Computed values

PET-OMat-S+D3(BJ) (machine-learned potential) run on monoclinic SnGeO₃ (C2/m), +0.75% biaxial strain in the (001) plane finished: energy relative to the unstrained cell = 0.889 meV/atom, mean in-plane stress, positive in tension = 1.396 GPa